DFT results

With r2SCANh+SOC, we obtain for CdHg3Se4 [I-42m] (remark: doubtful: the k-mesh, or the interpolation on it, may be too coarse) a calculated E_gap of 0.2 eV.